Computed values

crystal  system  functional  remark  result
silanol-terminated SiO2 (α-cristobalite, (101) face) with 4.9 single ≡Si–OH sites per nm²  C atom (in C6H17HfN2; bonded to 3 H and N; 3.2 Å above the adsorbate-free surface's top heavy atom) of the adsorbed product of the step O-Hf(NEtMe)3* + H2 → O-HfH(NEtMe)2* + HNEtMe (earlier: Hf(NEtMe)4 binds at O-H and loses NEtMe as HNEtMe), coverage 0.61 × 10¹⁴ cm⁻²  PBEsol ΔSCF on r2SCAN+rVV10 geometries  its lab check passed, but had no case like this; the product may have lower forms  carbon 1s ionisation energy referred to the adsorbate-free surface's vacuum level after calibration against a single measured line 291.15 eV
hydroxylated (-111) face of monoclinic-phase HfO2 bearing 2.3 terminal and 2.3 bridging OH groups per square nanometer  C atom (bonded to 3 H and Ga; C-Ga 1.97 Å) of intact adsorbed GaMe3, coverage 0.76 × 10¹⁴ cm⁻²  HSE06 ΔSCF on r2SCAN+rVV10 geometries  its lab check passed, but had no case like this  carbon 1s ionisation energy referred to the adsorbate-free surface's vacuum level after calibration against a single measured line 288.34 eV
Ru(0001), with a quarter layer of O in hcp hollows (2×2)  C atom (bonded to 3 H and Pt; one of 2 alike) of intact adsorbed Pt(MeCp)Me3, coverage 0.99 per nm²  PBEsol ΔSCF on r2SCAN+rVV10 geometries  its lab check passed, but had no case like this; partly dissociated, with a bond stretched by over 18%  C 1s BE (vs. E_F, one-point calibration to experiment) 283.97 eV
(2×1)-reconstructed Si(100) surface with each dimer atom capped by one H  C atom (in C5H6F3O2; bonded to H, O and 2 C) of reacted trifluoroacetylacetone (enol) (turned into C5H6F3O2 (with H from the slab, on Si)), coverage 0.85 × 10¹⁴ cm⁻²  HSE06 ΔSCF on r2SCAN+rVV10 geometries  its lab check passed, but had no case like this; other products may be lower  carbon 1s ionisation energy referred to the adsorbate-free surface's vacuum level after calibration against a single measured line 291.84 eV
bare Mo(110) slab  C atom (in C4F4; bonded to 2 F and C, and to Mo of the surface) of reacted hexafluorobutadiene (split into C4F4 (on Mo) and 2 × F (on Mo)), coverage 0.89 × 10¹⁴ cm⁻²  RPBE ΔSCF on r2SCAN+rVV10 geometries  its lab check passed, but had no case like this; other products may be lower  C 1s BE (vs. E_F, one-point calibration to experiment) 287.04 eV